First-principles data

## CaBi2Ta2O9 in Cmc21, (110) surface
r2SCAN results
E_surf: 1.09 J m-2